{"formula": "amorphous InGaZnO4 of low density (4.75 g/cm³)", "case": "O atom (bonded to 1 In, 1 Ga and 1 Zn; 2.49 Å from the defect) at interstitial H (charge -1; as H on metal; nearest metals Ga at 1.7 Å, In at 2.0 Å, In at 2.4 Å, In at 3.2 Å and Ga at 3.4 Å)", "xc": "LAK on r²SCAN geometries", "remark": "such values missed their lab check; a learned potential made the glass; usually not the lowest form at this charge", "C_Q(¹⁷O) [MHz]": 4.96}